{"compound": "GaAgScLa", "space_group": "F-43m", "method": "r2SCAN+SOC", "electronic density of states near the Fermi level (within about 0.2 eV) [states/eV per atom]": 0.832, "mean Fermi speed [10⁵ m/s]": 2.321}
{"compound": "LiPt3", "space_group": "R-3m", "method": "r2SCAN", "volume [Å³/atom]": 14.3}
{"compound": "CoMn2VTa2", "space_group": "Cmcm", "method": "PBEsol", "electronic density of states near the Fermi level (within about 0.4 eV) [states/eV per atom]": 1.307, "ΔH_mix relative to Ta2VMn3 (P63/mmc) and Ta2VCo3 (P63/mmc) [meV/atom]": 7.342}
{"compound": "Al4PtSi(10-10) surface", "space_group": "R-3m", "system": "3.7 Å film", "method": "r2SCAN", "electronic density of states near the Fermi level (within about 0.2 eV) [states/eV per atom]": 0.361}
{"compound": "MnRbCsI6", "space_group": "F-43m", "method": "WC", "magnetic moment [μB/atom]": 0.34}
{"compound": "Ag2CaBaTeSF2", "space_group": "Imm2", "method": "r2SCAN", "remark": "doubtful: the cell and its end members may not have kept one structure", "ΔH_mix relative to BaCaAg2Te2F2 (P4mm) and BaCaAg2S2F2 (P4mm) [meV/atom]": 23.91}
{"compound": "SnZn2SiP4", "space_group": "I-4", "system": "point defect Ge_{P}, 1 in 16", "method": "HSE06", "calculated largest energy gap near the Fermi level [eV]": 1.212, "calculated ε(lowest unoccupied) − ε(highest occupied) [eV]": 0.000}
{"compound": "FeNb2S6", "space_group": "C2/m", "system": "sheet, 1 layer", "method": "rVV10", "magnetic moment [μB/atom]": 0.23}
{"compound": "Sc8CN3", "space_group": "R-3m", "system": "point defect Hf_{Sc} (next to 3 N), 1 in 16", "method": "r2SCAN", "electronic density of states near the Fermi level (within about 0.4 eV) [states/eV per atom]": 0.593}
{"compound": "TiNbNi2Si4", "space_group": "P4mm", "system": "neutral Ni vacancy, 32-atom cell", "method": "r2SCAN", "electronic density of states near the Fermi level (within about 0.4 eV) [states/eV per atom]": 0.510, "spin polarization ratio near the Fermi energy [%]": -3.30, "M_tot per cell [μB]": 2.797, "maximum spin magnetic moment on a single atom [μB]": 0.443}
{"compound": "Ni3Pt(11-20) surface", "space_group": "R-3m", "system": "5.2 Å film", "method": "BEEF-vdW", "magnetic moment [μB/atom]": 0.61}
{"compound": "PbCs2BrI3", "space_group": "Immm", "method": "MACE-MPA-0 (machine-learned potential)", "remark": "without LO-TO splitting", "ω_max(Γ) [cm⁻¹]": 88}